Computed values

Q: What does rev-vdW-DF2 give for Ti in place of one Al atom 4.1 Å below the Al/Co-terminated CoAl(110) surface (remark: this method missed its lab check on pure metals)?
A: The substitutional formation energy E_form (Ti supplied by solid titanium, Al removed to solid aluminum) is -0.07 eV.

Task: estimate the B2GP-PLYP-D3(BJ)//ωB97X-D3(BJ) result for the dissociation of gaseous ScCl3(OH2) into ScCl3 and H2O (remark: not checked against measurements).
Answer: ΔE_diss(0 K) 1.27 eV

Q: What does r²SCAN+rVV10 give for a C atom (bonded to H and 2 N; C-N 1.33 Å) of intact adsorbed 1,2,4-triazole on dried amorphous SiO2 surface with strained, exposed Si and a free OH density of 1.4 nm⁻² (coverage 0.69 × 10¹⁴ cm⁻²) (remark: one small patch, and a learned potential made the glass; the surface is metastable, as it has a lower form)?
A: The r(C-H) is 1.08 Å and the perpendicular height above the outermost heavy atom of the adsorbate-free substrate is 0.9 Å.

Q: What does r2SCAN give for a Zn atom (neighbours O at 1.97, 2.00 and 2.03 Å; H at 1.66 Å; nearest metal Zn at 2.80 Å; 1.66 Å from the defect) at interstitial H (charge -1; as H on metal; nearest metals Zn at 1.7 Å, Zn at 1.8 Å, Ga at 3.3 Å, In at 3.5 Å and In at 3.6 Å) in low-density amorphous InGaZnO4 (5.24 g/cm³) (remark: such values missed their lab check; a learned potential made the glass; usually not the lowest form at this charge; includes a lasting rearrangement of the glass)?
A: The zinc-67 quadrupolar coupling C_Q is -12.9 MHz and the quadrupolar asymmetry is 0.24.

Task: estimate the B3LYP-D4/C-PCM result for the third transition state in the aqueous cleavage of the Si-Si bond of SiF-Si at a corner of a ten-atom cage cut from silicon and capped with H, as on a (111) face (a cluster model of silicon) by OH⁻ (3 further explicit waters, etchant at 1 mol/L, associative path; at this point: H transfer).
Answer: Si–Si distance to the leaving group 4.122 Å and unsigned wavenumber of the imaginary mode 716 cm^-1

Q: What does r²SCAN+rVV10 give for an unsupported 8-cation-layer (111) slab cleaved from ferroelectric o-ZrO2 (Pca21) (polar axis along c, 4 O per surface replaced by 2 F each, per 46 Å² cell) (remark: not checked against measurements)?
A: The eff. coordination no., cation layer 1 from the positive-polarization side is 6.5, the eff. coordination no., cation layer 2 from the positive-polarization side is 6.6, the eff. coordination no., cation layer 3 from the positive-polarization side is 6.6, the eff. coordination no., cation layer 4 from the positive-polarization side is 6.5, the eff. coordination no., cation layer 5 from the positive-polarization side is 6.5 and the eff. coordination no., cation layer 6 from the positive-polarization side is 6.4.

Q: What does r²SCAN+rVV10 give for HCl on unpassivated, bare W(110) (coverage 0.88 per nm², reacted: split into Cl (on W) and H (on W), 1 Cl-H bond opened) (remark: this method missed its lab check; other products may be lower)?
A: The ΔE_ads, reactive, from the gas phase (exothermic < 0) is -3.04 eV.

Task: estimate the HISS + transition-state theory with r²SCAN prefactors result for H interstitial defect in amorphous In2O3 (model 7 (180 atoms/cell)) (remark: a learned potential made the glass; the activation energy is too high, to judge by measurements).
Answer: log10 diffusion coefficient (cm²/s) of the defect with charge +1 at T = 100 °C -18.2, log10 diffusion coefficient (cm²/s) of the defect with charge +1 at T = 200 °C -14.7, log10 diffusion coefficient (cm²/s) of the defect with charge +1 at T = 300 °C -12.4 and log10 diffusion coefficient (cm²/s) of the defect with charge +1 at T = 400 °C -10.8